DFT results

At the hybrid DFT (HSE06) level, CuPt-ordered InGaP2 in R3m shows an E_form of -0.4 eV atom⁻¹.